First-principles data

Ba2C6(CN2) (space group P-3m1) by r²SCAN, from the Fermi surface → mean plasma frequency 3.78 eV
Rb3O (rubidium oxide) (space group C2/m), spin-orbit: if heavy by DFT (r2SCAN) → phonon-limited resistivity at 300 K along the best direction 15.03 μΩ cm, ratio of the highest to the lowest resistivity by direction 4.37, phonon-limited resistivity at 77 K by Ziman's formula in r2SCAN, with any correction for spin-orbit coupling 5.77 μΩ cm, rise of the phonon-limited resistivity with temperature at 300 K in r2SCAN, with any correction for spin-orbit coupling 0.351 % per K, Drude lifetime of the electrons at 300 K in r2SCAN, with any correction for spin-orbit coupling 40.8 fs, plasma energy in r2SCAN, with any correction for spin-orbit coupling 2.06 eV
CdTeSe (space group P2_13), (201) face by r²SCAN+rVV10 → surface energy 0.44 J/m2
Mo7Si (space group Pm-3) by PBEsol with the coupling to phonons → Sommerfeld coefficient γ 33.28 mJ/(mol K²)
PrRuO4 (praseodymium ruthenium oxide) (space group P2_1/c) by r²SCAN+U → density 6.57 g/cm³, energy above competing phases -25 meV/atom
intermetallic Zr2TiCu3 (space group P6_3/mmc) by DFT (r2SCAN) → bulk modulus 126 GPa
KSbO(OH)4 (space group P4/m) by DFT (r2SCAN) → energy of formation -1.32 eV/atom
ordered Ga0.5Al0.5Sb (space group P-4m2) by an independent-particle absorption spectrum (r²SCAN+rVV10, shifted to HSE06's gap) → calculated height of the onset of absorption above the band gap 0.22 eV, birefringence at 589 nm 0.035, refractive index at 589 nm 4.21
BeAlAsSe (space group R3m), temperature: 300, grain: 20 by Boltzmann equation in r²SCAN+rVV10 → mean lattice thermal conductivity at 300 K by the Boltzmann equation in r2SCAN 43.77 W/(m K), lattice thermal conductivity in its worst direction at 300 K by the Boltzmann equation in r2SCAN 42.98 W/(m K), ratio of the best direction's lattice thermal conductivity to the worst's at 300 K by the Boltzmann equation in r2SCAN 1.05, mean width of the phonons, as a share of their frequency, at 300 K by the Boltzmann equation in r2SCAN 0.66 %, share of the lattice thermal conductivity that is tunnelling between modes at 300 K by the Boltzmann equation in r2SCAN 0.20 %, mean lattice thermal conductivity in r2SCAN with dispersion forces at 300 K in grains of 20 nm 7.61 W/(m K)
HfB2O5 (space group Pbcn) by r²SCAN, of the electrons alone, at long wavelengths → birefringence 0.148, refractive index 1.745
ordered HgAs0.75P1.25 (space group P1) by hybrid DFT (HSE06) → calculated least direct gap 0.94 eV
Ag2MgGeS4 (space group I-42m) by r²SCAN, harmonic → lowest optical phonon at Γ (negative if imaginary) by r2SCAN 50 cm⁻¹, highest phonon at Γ without the LO shift by r2SCAN 370 cm⁻¹, lowest phonon among the waves that double the cell (negative if imaginary) by r2SCAN 29 cm⁻¹, most imaginary phonon (negative, or 0 if there is none) by r2SCAN 0 cm⁻¹, top of the phonon spectrum by r2SCAN 406 cm⁻¹, mean phonon frequency by r2SCAN 198 cm⁻¹
cuprous sulfide (space group Pn-3m) by hybrid DFT (HSE06) → calculated least direct gap 2.60 eV; vs measured: Cu2S (γ (chalcocite), P21/c): smallest direct gap = 1.7 eV (film, 300 K, transmission and reflection)
Sc8O5N (space group Pmmm) by DFT (r2SCAN) → volume 12.9 Å³/atom
rutile-type chromium(IV) oxide, j: 0.2, double counting: following, bands: r2scan, kelvin: 600 by r²SCAN+DMFT at 600 K with J = 0.2 eV → resistivity's change with a tenth of the assumed scattering rate 23 %, paramagnet's power factor at 600 K by DMFT 0.7 μW/(cm K²), paramagnet's electronic thermal conductivity at 600 K by DMFT 5.2 W/(m K)
intermetallic Sm2RhAg (space group Fm-3m) by r²SCAN, for the best-conducting or the mean polarisation (remark: above a zero of ε1 at 1.83 eV that is too damped to count) → energy of the lowest plasmon for the best-conducting or the mean polarisation 10.04 eV
ScSnSbO6 (space group Cmmm), temperature: 300 by Boltzmann equation in r²SCAN → mean lattice thermal conductivity at 300 K by the Boltzmann equation in r2SCAN 26.38 W/(m K), lattice thermal conductivity in its worst direction at 300 K by the Boltzmann equation in r2SCAN 14.61 W/(m K), ratio of the best direction's lattice thermal conductivity to the worst's at 300 K by the Boltzmann equation in r2SCAN 2.91, mean width of the phonons, as a share of their frequency, at 300 K by the Boltzmann equation in r2SCAN 0.90 %, share of the lattice thermal conductivity that is tunnelling between modes at 300 K by the Boltzmann equation in r2SCAN 2.00 %
TlSc4Te7 (thallium scandium telluride) (space group P-3m1) by DFT (r2SCAN) → volume 31.4 Å³/atom
CuSiSe (space group P-3m1), (0001) face by r²SCAN+rVV10 → work function 3.78 eV
HgAsP (space group R3m) by r²SCAN+rVV10 → density 6.85 g/cm³, energy above competing phases 63 meV/atom, cohesive energy 2.39 eV/atom
SmY3O6 (space group Ia-3) by hybrid DFT (HSE06) (remark: 4f levels left out) → calculated band gap 5.55 eV
BiCd2SbI4 (space group P2/m), temperature: 600, bands: hse06, carriers: electrons, doping: 19 by AMSET without the carriers' screening of phonons (r²SCAN's bands fitted to HSE06's, with spin-orbit coupling) → mobility of electrons at 600 K by AMSET 17 cm²/(V s), mobility of electrons at 600 K by AMSET along the second-best axis 20 cm²/(V s), share of polar phonons in the pure crystal's scattering of electrons at 600 K 93 %, rate at which polar phonons scatter electrons in the pure crystal at 600 K 181.0 per ps, mobility with 10¹⁹ electrons per cm³ at 600 K by AMSET 15 cm²/(V s), conductivity with 10¹⁹ electrons per cm³ at 600 K by AMSET 23 S/cm
HfZrCl8 (space group C2) by r²SCAN+rVV10 → bulk modulus 24 GPa
yttrium orthoborate (space group R-3c), temperature: 300, grain: 20 by Boltzmann equation in PET-MAD, on a structure that the potential relaxed and DFT didn't → mean lattice thermal conductivity in grains of 20 nm at 300 K by the Boltzmann equation in a learned potential 3.71 W/(m K)
Bi2PTe3I3 (space group P31m) by rev-vdW-DF2 → volume 36.0 Å³/atom
YNiAlSi (space group Cmcm), (131) surface, no spin by DFT (r2SCAN) → work function 3.98 eV
AgC2N3 (space group P21/m) by r²SCAN+rVV10 → energy of formation 0.39 eV/atom
NdB2C (space group Pmma) by DFT (r2SCAN) → energy of formation -0.47 eV/atom
CuTiMoO6 (space group C2) by DFT (r2SCAN) → largest atomic moment 0.64 μB, magnetisation 0.00 T, lead of parallel spins over the best other order -12.1 meV per magnetic atom
Cs6TlGaSb4 (space group P21/m), (100) surface by DFT (r2SCAN) → surface energy 0.14 J/m2
Hf2Si3 (hafnium silicide) (space group Pmmn) by r²SCAN+rVV10 → shear modulus 103 GPa, Young's modulus 250 GPa
LuCu3O3 (space group Im-3) by r²SCANh → energy of formation -1.64 eV/atom